{"compound": "β-ZrF₄ (100) facet", "system": "reaction Zr* + 4 F* + 2 HCOOH(g) → Zr vacancy + ZrF2(HCOO)2(g) + 2 HF(g) at a top Zr atom (originally bonded to 6 F), surface unit cell of 1.54 nm²", "method": "rev-vdW-DF2//r2SCAN+rVV10", "remark": "r2SCAN+rVV10 missed its lab check on which materials etch", "ΔE_overall per atom removed [eV]": 3.09}
{"compound": "fluorinated (110) surface of rutile SnO₂ bearing 9.3 F atoms per nm²", "system": "reaction Sn* + 4 F* + 2 Hacac(g) → Sn vacancy + SnF2(acac)2(g) + 2 HF(g) at a top Sn atom (originally bonded to 5 O and 1 F), surface unit cell of 1.29 nm²", "method": "rev-vdW-DF2//r2SCAN+rVV10", "remark": "r2SCAN+rVV10 missed its lab check on which materials etch; sensitive to the slab's thickness", "ΔE_overall per atom removed [eV]": 3.93}
{"compound": "amorphous HfF₄ (a-HfF₄)", "system": "reaction Hf* + 4 F* + 3 HCl(g) → Hf vacancy + HfFCl3(g) + 3 HF(g) at a top Hf atom (originally bonded to 6 F), surface unit cell of 1.39 nm²", "method": "RPBE//r2SCAN+rVV10", "remark": "r2SCAN+rVV10 missed its lab check on which materials etch; one site of one small amorphous model", "ΔE_overall per atom removed [eV]": 1.37}
{"compound": "bulk Cu", "space_group": "Fm-3m", "system": "etch reaction Cu(s) + 2 HCl(g) + 2 pyridine(g) → CuCl2(py)2(g) + H2(g) (py = pyridine)", "method": "rev-vdW-DF2//r2SCAN+rVV10", "remark": "only r2SCAN+rVV10 has a lab check's verdict", "ΔE_overall per atom removed [eV]": -0.62}
{"compound": "m-ZrO₂(1̄11) fluorinated to 18.0 F per nm²", "system": "reaction Zr* + 4 F* + 4 HBr(g) → Zr vacancy + ZrBr4(g) + 4 HF(g) at a top Zr atom (originally bonded to already come out onto the surface, 6.4 Å from its site, and has 6 F), rebuilt surface, 1.33 nm² simulation cell", "method": "RPBE//r2SCAN+rVV10", "remark": "r2SCAN+rVV10 missed its lab check on which materials etch; the surface has many rebuilt forms, and lower ones may exist; the surface is metastable, as it has a lower form", "ΔE_overall per atom removed [eV]": 1.83}
{"compound": "fluorinated β-Ga2O3(010), with 11.6 F per nm²", "system": "reaction Ga* + 3 F* + H2(g) → Ga vacancy + GaHF2(g) + HF(g) at a top Ga atom (originally bonded to 3 F and 2 O), 1.37 nm² cell", "method": "RPBE//r2SCAN+rVV10", "remark": "r2SCAN+rVV10 missed its lab check on which materials etch; the surface is metastable, as it has a lower form", "ΔE_overall per atom removed [eV]": 2.43}
{"compound": "crystalline MnCl₂", "space_group": "R-3m", "system": "etch reaction MnCl2(s) + NH3(g) → MnCl2(NH3)(g)", "method": "r2SCAN+rVV10", "ΔE_overall per atom removed [eV]": 1.22}
{"compound": "crystalline CoCl₂", "space_group": "R-3m", "system": "etch reaction CoCl2(s) + pyridine(g) → CoCl2(py)(g) (py = pyridine)", "method": "rev-vdW-DF2//r2SCAN+rVV10", "remark": "only r2SCAN+rVV10 has a lab check's verdict", "ΔE_overall per atom removed [eV]": 0.57}
{"compound": "crystalline InF₃", "space_group": "R-3c", "system": "etch reaction InF3(s) + TMEDA(g) → InF3(TMEDA)(g) (TMEDA = tetramethylethylenediamine)", "method": "RPBE//r2SCAN+rVV10", "remark": "only r2SCAN+rVV10 has a lab check's verdict", "ΔE_overall per atom removed [eV]": 0.45}
{"compound": "crystalline GaF₃", "space_group": "R-3c", "system": "etch reaction GaF3(s) + CH3OH(g) → GaF2(OCH3)(g) + HF(g)", "method": "RPBE//r2SCAN+rVV10", "remark": "only r2SCAN+rVV10 has a lab check's verdict", "ΔE_overall per atom removed [eV]": 1.39}
{"compound": "crystalline AlF₃", "space_group": "R-3c", "system": "etch reaction AlF3(s) + NH3(g) → AlF3(NH3)(g)", "method": "rev-vdW-DF2//r2SCAN+rVV10", "remark": "only r2SCAN+rVV10 has a lab check's verdict", "ΔE_overall per atom removed [eV]": 1.13}
{"compound": "surface-fluorinated α-Al₂O₃(0001), 15.3 F nm⁻²", "system": "reaction Al* + 3 F* + HCOOH(g) → Al vacancy + AlF2(HCOO)(g) + HF(g) at a top Al atom (originally bonded to 3 O and 3 F), surface unit cell of 1.37 nm²", "method": "HSE06-D3(BJ)//r2SCAN+rVV10", "remark": "r2SCAN+rVV10 missed its lab check on which materials etch", "ΔE_overall per atom removed [eV]": 4.26}
{"compound": "MgCl₂(101̄4)", "system": "reaction Mg* + 2 Cl* + HI(g) → Mg vacancy + MgClI(g) + HCl(g) at a top Mg atom (originally bonded to 5 Cl), surface unit cell of 1.56 nm²", "method": "r2SCAN+rVV10", "remark": "this method missed its lab check on which materials etch", "ΔE_overall per atom removed [eV]": 3.31}
{"compound": "bare a-HfO₂", "system": "reaction Hf* + 4 Htfac(g) → Hf vacancy holding 4 H + Hf(tfac)4(g) (tfac = trifluoroacetylacetonate) at a top Hf atom (originally bonded to 5 O), surface unit cell of 1.19 nm²", "method": "RPBE//r2SCAN+rVV10", "remark": "r2SCAN+rVV10 missed its lab check on which materials etch; one patch of a glass that a learned potential made", "ΔE_overall per atom removed [eV]": -2.16}
{"compound": "ZnF₂(110)", "system": "reaction Zn* + 2 F* + HNMe2(g) → Zn vacancy + ZnF(NMe2)(g) + HF(g) at a top Zn atom (originally bonded to 5 F), surface unit cell of 1.65 nm²", "method": "r2SCAN+rVV10", "remark": "this method missed its lab check on which materials etch", "ΔE_overall per atom removed [eV]": 4.60}
{"compound": "crystalline In₂O₃", "space_group": "Ia-3", "system": "etch reaction 1/2 In2O3(s) + 3 HCOOH(g) → In(HCOO)3(g) + 1.5 H2O(g)", "method": "ωB97M-V//r2SCAN+rVV10", "remark": "only r2SCAN+rVV10 has a lab check's verdict", "ΔE_overall per atom removed [eV]": 0.36}
{"compound": "bulk CuCl2", "space_group": "C2/m", "system": "etch reaction CuCl2(s) + H2(g) → CuHCl(g) + HCl(g)", "method": "r2SCAN+rVV10", "ΔE_overall per atom removed [eV]": 3.28}
{"compound": "bulk NiCl2", "space_group": "R-3m", "system": "etch reaction NiCl2(s) + CH4(g) → NiCl(CH3)(g) + HCl(g)", "method": "HSE06-D3(BJ)//r2SCAN+rVV10", "remark": "only r2SCAN+rVV10 has a lab check's verdict", "ΔE_overall per atom removed [eV]": 4.36}
{"compound": "ScF₃(100), fivefold site", "system": "reaction Sc* + 3 F* + 3 HBr(g) → Sc vacancy + ScBr3(g) + 3 HF(g) at a top Sc atom (originally bonded to 5 F), surface unit cell of 1.62 nm²", "method": "HSE06-D3(BJ)//r2SCAN+rVV10", "remark": "r2SCAN+rVV10 missed its lab check on which materials etch; the vacancy's form may be peculiar to r2SCAN+rVV10", "ΔE_overall per atom removed [eV]": 5.92}
{"compound": "amorphous ZrF₄ (a-ZrF₄)", "system": "reaction Zr* + 4 F* + 2 HCl(g) → Zr vacancy + ZrF2Cl2(g) + 2 HF(g) at a top Zr atom (originally bonded to 6 F), surface unit cell of 1.39 nm²", "method": "rev-vdW-DF2//r2SCAN+rVV10", "remark": "r2SCAN+rVV10 missed its lab check on which materials etch; one site of one small amorphous model", "ΔE_overall per atom removed [eV]": 2.85}
{"compound": "bulk Y2O3", "space_group": "Ia-3", "system": "etch reaction 1/2 Y2O3(s) + 3 Hhfac(g) → Y(hfac)3(g) + 1.5 H2O(g)", "method": "HSE06-D3(BJ)//r2SCAN+rVV10", "remark": "only r2SCAN+rVV10 has a lab check's verdict", "ΔE_overall per atom removed [eV]": -0.56}
{"compound": "crystalline LaF₃", "space_group": "P-3c1", "system": "etch reaction LaF3(s) + NH3(g) → LaF3(NH3)(g)", "method": "rev-vdW-DF2//r2SCAN+rVV10", "remark": "only r2SCAN+rVV10 has a lab check's verdict", "ΔE_overall per atom removed [eV]": 3.02}
{"compound": "crystalline ZnO", "space_group": "P63mc", "system": "etch reaction ZnO(s) + 2 HCl(g) + en(g) → ZnCl2(en)(g) + H2O(g) (en = ethylenediamine)", "method": "ωB97M-V//r2SCAN+rVV10", "remark": "only r2SCAN+rVV10 has a lab check's verdict", "ΔE_overall per atom removed [eV]": -1.69}
{"compound": "MgF₂(110)", "system": "reaction Mg* + 2 F* + TMEDA(g) → Mg vacancy + MgF2(TMEDA)(g) (TMEDA = tetramethylethylenediamine) at a top Mg atom (originally bonded to 5 F), surface unit cell of 1.58 nm²", "method": "ωB97M-V//r2SCAN+rVV10", "remark": "not checked against measurements", "ΔE_overall per atom removed [eV]": 3.71}